Computed values

According to HSE06, Pd1 Pt1 Sc1 Y1 (space group F-43m, no. 216) has a second-order elastic constant C44 of 22.36 GPa, a ν_VRH of 0.391, an aggregate compressional wave velocity VP of 4.072 km/s, a polycrystalline transverse sound velocity of 1.722 km/s and a θD^el of 215.0 K.